Calculated properties

formula  space group  system  functional  remark  result
reconstructed hydroxylated (0001) surface of hexagonal La₂O₃ with 5.0 of its OH groups per nm² replaced by bromine  -  1.20 nm² cell  r2SCAN+rVV10  a rebuilt layer, which a real surface needn't reach; from a provisional projection  ⟨ICOHP⟩ of intact La–O back bonds, before modification, surface La sites taking up 2 added Br -3.13 eV; mean ICOHP of the intact La–O back bonds after modification, for surface La bonded to 2 added Br -3.02 eV
Ag  Fm-3m, no. 225  kink in a ledge lying along [011] on the (100) surface plane, unreconstructed, from the vicinal (29 -5 3) surface with kinks 11.5 Å apart and terraces 10.4 Å wide, for the Ag atom with 9 neighbours within 3.44 Å  PBEsol  -  outward relaxation perpendicular to the vicinal surface relative to the bulk-terminated position 0.04 Å; average relative bond-length change Δd/d_bulk -0.2 %; centre of the occupied d band (ε_d − E_F) -4.11 eV
(OH + H)/Si(100)-(2×1) (one pair per dimer, all OH on one side of the row)  -  C atom (bonded to 3 H and C; one of 2 alike) of intact adsorbed AlMe2(OiPr), coverage 0.85 per nm²  r2SCAN ΔSCF on r2SCAN+rVV10 geometries  not checked against measurements  ΔE_B(C 1s) vs. C bonded to 3 H and C in AlMe2(OiPr)(g) -1.32 eV; initial-state part of the C 1s shift (relative to C bonded to 3 H and C in gaseous AlMe2(OiPr)) -0.18 eV; final-state (screening) part of the C 1s shift (relative to C bonded to 3 H and C in gaseous AlMe2(OiPr)) -1.14 eV
R-type MoSe₂ homobilayer switching from AbA BcB to AbA CaC stacking by interlayer sliding  -  at +4% biaxial strain, sites lettered from the bottom, anions in capitals  LDA  not checked against measurements; the LDA lacks long-range dispersion  layer-layer binding energy 14.19 meV/Å²
missing O atom near the interface of amorphous Al₂O₃ with amorphous InGaZn₄O₇  -  3.7 Å into the amorphous InGaZn4O7 from interface 1, at a site bonded to 1 In + 3 Zn  HISS  one site in one model; not converged with the cell's size; a lower structure may be missing; the same calculation in HSE06 missed its lab check  U_eff = E(q+1) + E(q−1) − 2E(q) at q = +1 -1.12 eV
In-Zn-O in the amorphous phase (In:Zn at. ratio 1:5)  -  O atom (bonded to 4 Zn at 1.95 to 2.04 Å) (the lower in coupling of 2 such), defect-free, quenched sample 1  HSE06 on r2SCAN geometries  such values missed their lab check; a learned potential made the glass  ¹⁷O quadrupole coupling C_Q (eQV_zz/h) -2.20 MHz
AlCl₃F(ads) → AlCl₂F(ads) + Cl(ads) on Al-terminated γ-TiAl(110)  -  -  harmonic transition-state theory on RPBE//rev-vdW-DF2  -  log10 k_f(200 °C) in s⁻¹ 12.4; log10 k_f(300 °C) in s⁻¹ 12.4; log10 k_f(400 °C) in s⁻¹ 12.4; log₁₀(k_−1/s⁻¹), reverse step, per site with θ = 1 for each reacting adsorbate, T = 300 °C 9.4
I loss from BeI₂⁺ to give BeI⁺ in the gas phase  -  -  ωB97M-V//ωB97X-D3(BJ)  not checked against measurements  dissociation energy D_0 2.31 eV
gas-phase reaction Sr(dmap)2 → Sr(dmap) + dmap  -  dmap: 1-dimethylamino-2-propoxo  a collision-limit estimate on ωB97M(2)//PBE0-D3(BJ)  not checked against measurements  log10 of the upper limit to the high-pressure-limit rate constant (s⁻¹) at 200 °C -26.3; log10 of the upper limit to the high-pressure-limit rate constant (s⁻¹) at 300 °C -17.9; log10 of the upper limit to the high-pressure-limit rate constant (s⁻¹) at 400 °C -12.1
NH₂/NH-terminated amorphous Si₃N₄ (4.3 NH₂/nm², 4.3 NH/nm²)  -  WF6 adsorbed on a full inhibitor layer of acetic acid (bound by AcOH + NH2* → C2H3O2* + NH3; 4.3 per nm²), 1.16 nm² cell  transition-state theory on r2SCAN+rVV10  not checked against measurements; one patch of a glass that a learned potential made; the slab has a lower form; with estimated vibrations  Arrhenius E_a for molecular desorption at 400 °C 0.36 eV; log10 of the desorption prefactor of the molecularly adsorbed species in s⁻¹ at 400 °C 15.5; log10 k_des (k_des in s⁻¹) for desorption of the intact molecule at 250 °C 12.0; log10 k_des (k_des in s⁻¹) for desorption of the intact molecule at 400 °C 12.8
the gas-phase dissociative ionization e⁻ + EtSH → CH3CH2S⁺ (rearranged) + H + 2 e⁻  -  parent molecule: ethanethiol  CCSD(T)//ωB97X-D3(BJ)  not checked against measurements  thermodynamic threshold (T = 0 K) 10.89 eV
atomic H adsorbed on bare C54-TiSi2(001)  -  coverage 0.64 per nm²  rev-vdW-DF2  the thin slab distorts; the surface is metastable, as it has a lower form  shortest bond length between an H atom of the adsorbate and an Ti atom of the surface 1.99 Å
gas-phase elimination of an atomic hydrogen anion from SnHBr₃⁻ to leave SnBr₃  -  -  ωB97M-V//ωB97X-D3(BJ)  not checked against measurements  dissociation energy D_0 4.11 eV
Ru  P6₃/mmc, no. 194  (0001) intrinsic stacking fault of type I1 with an H interstitial  PBEsol on r2SCAN geometries  not checked against measurements  segregation energy for the most stable site in the planar fault, with negative values meaning binding -0.082 eV
interstitial oxygen in amorphous indium gallium zinc oxide (In:Ga:Zn = 1:3:6)  -  -  HSE06 (relaxed in HSE06)  a learned potential made the glass; not checked against measurements, and a related check on crystals missed  standard deviation over sites of the effective correlation energy U 0.38 eV
clean tungsten (110) surface  -  methoxo(methyl)bis(methylcyclopentadienyl)hafnium adsorbed on a full inhibitor layer of butanal (bound by butanal → C4H7O* + ½ H2; 4.0 per nm²), less one molecule per cell,, 1.48 nm² cell  r2SCAN+rVV10  -  closest approach of the molecule's C to any inhibitor H atom 2.47 Å; precursor Hf height relative to the top of the undisturbed layer (highest heavy atom) 1.3 Å; total Bader charge of the adsorbed molecule 0.01 e
one indium atom on an unsupported 1H-MoSe₂ monolayer with a pair of selenium vacancies stacked directly above one another in the two faces  -  -  RPBE on r2SCAN+rVV10 geometries  the same calculation in r2SCAN+rVV10 missed its lab check  E_ads at the most favorable site, referenced to the isolated atom, positive for binding 1.62 eV; energy change from an adatom on the pristine sheet to the most stable site -1.14 eV
a shorted capacitor of polar (Pca21) Hf0.5Zr0.5O2 (001) between W(110) electrodes  -  8 cation planes thick, ordered alloy, bcc W strained to fit the film, abrupt single-domain model, polarization counted from cubic fluorite, with 1/2 O removed and 1/2 N added for each outermost cation at its top interface  r2SCAN+rVV10  not checked against measurements  average electron barrier of the two contacts, poled up minus poled down -0.42 eV; energy difference between polarization states (up minus down) 0.08 J m⁻²; top-electrode voltage at which both polarization states are equally stable (to first order) -0.07 V
prereaction complex for MoO₂Br₂(g) + Si(NH₂)(OSiH₃)₃(g) → MoO₂(NH₂)Br(g) + SiBr(OSiH₃)₃(g)  -  singlet; second reactant: a molecular model of an amino group on oxide; surface modeled: silicon oxynitride  ωB97X-D3(BJ)  -  d(Mo–Br) for the bond broken by the reaction 2.50 Å; Mayer bond order of the Mo–Br bond broken in the reaction 0.93; d(Si–N) for the bond broken by the reaction 1.76 Å; Mayer bond order of the Si–N bond broken in the reaction 1.06; Mo–N distance (bond formed in the reaction) 2.36 Å; MBO of the Mo–N bond that forms in the reaction 0.41
elementary step MoCl* + H* → Mo* + HCl* on tetragonal MoSi₂(112) with Si termination  -  -  harmonic transition-state theory on optB88-vdW//rev-vdW-DF2  the same calculation in rev-vdW-DF2 missed its lab check on barriers; no saddle was found on the path  log₁₀(k_1/s⁻¹), forward step, per site with θ = 1 for each adsorbed reactant, T = 200 °C -11.7; log₁₀(k_1/s⁻¹), forward step, per site with θ = 1 for each adsorbed reactant, T = 300 °C -7.1; log₁₀(k_1/s⁻¹), forward step, per site with θ = 1 for each adsorbed reactant, T = 400 °C -3.9; log₁₀(k_−1/s⁻¹), reverse step, per site with θ = 1 for each reacting adsorbate, T = 300 °C 13.1
entrance-channel complex of the gas-phase RuCl₂(CO)₃ + Si₂H₆ → RuHCl(CO)₃ + SiH₃SiH₂Cl exchange reaction  -  singlet  ωB97M-V//ωB97X-D3(BJ)  not checked against measurements  H − H(separated reactants) at 298 K -84.1 kJ mol⁻¹
Al at the Cu/TiN coincidence phase boundary with (111) planes facing each other and Ti-terminated TiN  -  most stable site, one solute atom per 0.66 nm², matched at 4:3 surface cells, rotated by 30°, TiN strained by -2.4% and -2.4%  r2SCAN  an idealized interface, with no sites tried inside the TiN  smallest Al-Cu spacing around the Al solute 2.41 Å; smallest Al-Ti spacing around the Al solute 2.81 Å; q_Bader of the Al solute 1.15 e; local magnetic moment of the Al solute from Hirshfeld analysis 0.00 μ_B; atomic volume of the Al solute (Voronoi) 12.5 Å^3
solid CoCl₂  R-3m  etch reaction CoCl2(s) + 2 H2(g) → CoH2(g) + 2 HCl(g)  r2SCAN+rVV10  -  overall reaction energy per atom removed 5.67 eV
pristine (100) surface of TiN  -  MoO2Br2 adsorbed on a full inhibitor layer of acetylacetone (enol) (bound by Hacac → C5H7O2* + ½ H2; 3.4 per nm²), less one molecule per cell,, 1.78 nm² cell, gas at 10 Pa  transition-state theory on rev-vdW-DF2//r2SCAN+rVV10  not checked against measurements; the adsorbed precursor is ionized, so this holds only at about one per cell; with estimated vibrations  log10(equilibrium coverage) of the molecularly adsorbed species at 400 °C, as a fraction of sites and with reactions neglected -7.5
4H-SiC  -  V_{C}–As_{Si} pair, on the hexagonal site of C and the hexagonal site of Si, net spin 1 μB at charge +2 and 0 μB at charge +1  HISS  such barriers missed their lab check, and real ones can be far lower  nonradiative electron capture barrier in the Marcus approximation, charge state +2 before capture 2.01 eV; classical hole-capture energy barrier from the crossing of the configuration-coordinate curves, initial charge +1 0.29 eV; E_b (Marcus), hole capture, q = +1 0.25 eV
gaseous PtF5⁺  -  triplet, cation of: platinum pentafluoride  PBE0-D3(BJ)//ωB97X-D3(BJ)  the singlet is spin-contaminated, so the true gap is probably about twice this  ΔE(triplet → singlet) excluding zero-point energy 0.15 eV
bare Co(0001) substrate  -  ordered monolayer of the amine C18H39N (R-NH2 → RNH2*, R = octadecyl)  r2SCAN+rVV10 on rev-vdW-DF2 geometries  not checked against measurements; a small difference, which magnifies errors  grafting energy per additional molecule between grafting densities of 3.81 and 4.76 nm⁻² (negative = favourable) -1.8 eV; grafting energy per additional molecule between grafting densities of 4.76 and 5.44 nm⁻² (negative = favourable) -1.9 eV
amorphous In-Ga-Zn oxide (In:Ga:Zn = 1:1:2)  -  O atom (bonded to 1 In, 1 Ga and 1 Zn; 3.95 Å from the defect) at interstitial H (charge +1; as a hydroxyl; nearest metals In at 2.5 Å, Zn at 2.5 Å, In at 2.7 Å, In at 2.7 Å and Zn at 2.7 Å)  r2SCAN  not checked against measurements; a learned potential made the glass; without the cell's charged background, about 0.2 eV higher per unit of positive charge; with the core hole its sign may differ  initial-state O 1s core-level binding energy shift relative to the O average in the defect-free film -0.05 eV; ΔE_B(O 1s, initial state) with respect to the same site in the defect-free cell 0.15 eV
Rh2 cluster on Ir(111)  -  lowest flat-lying form  r2SCAN+rVV10  -  minimum Rh–Rh distance within the cluster 2.53 Å; shortest distance to a surface Ir atom 2.47 Å; net Bader charge of the cluster 0.16 e; net Hirshfeld spin moment of the cluster 1.8 μ_B; cluster–support adhesion energy, E_adh (gas-phase cluster fixed in the adsorbed geometry as reference, positive for binding) 7.40 eV
Al-substituted m-phase Hf₀.₅Zr₀.₅O₂ (P21/c) with an Al cation fraction of 6.25% and a compensating O-vacancy fraction of 1.56%  -  clamped to the polar phase's (111) plane at +3% biaxial strain, in its own lowest orientation, one quasi-random Hf15Zr15Al2O63 cell  r2SCAN  not checked against measurements  average clamped static dielectric constant 20.0; out-of-plane static permittivity at fixed strain, long axis about 55° and twofold axis about 55° from the film normal, with the normal inside the obtuse monoclinic angle 19.1; mean high-frequency relative permittivity 4.70; smallest eigenvalue of the static ε_r tensor at zero strain change 16.3; intermediate principal low-frequency dielectric constant at constant strain, ionic plus electronic 20.0; highest principal static relative permittivity at constant strain 23.6
amorphous In-Ga-Zn oxide (In:Ga:Zn = 4:1:1)  -  O atom (bonded to 2 In and 2 Ga; 3.42 Å from the defect) at an O vacancy (charge +2; the missing O was bonded to 3 In and 1 Ga; nearest metals Ga at 2.1 Å, In at 2.5 Å, In at 2.5 Å, In at 2.6 Å and Zn at 2.8 Å)  HSE06 on r2SCAN geometries  such values missed their lab check; a learned potential made the glass  ¹⁷O quadrupole coupling C_Q (eQV_zz/h) 3.55 MHz
In-Ga-Zn oxide (amorphous, 3:1:1 metal atomic ratio)  -  In atom (bonded to 6 O; 2.54 Å from the defect) at interstitial H (charge +1; as a hydroxyl; nearest metals In at 2.5 Å, In at 2.8 Å, In at 2.9 Å, In at 3.1 Å and In at 3.1 Å)  r2SCAN  such values missed their lab check, which had only other elements; a learned potential made the glass  nuclear quadrupole interaction constant C_Q(¹¹⁵In) 197 MHz; EFG asymmetry parameter η 0.76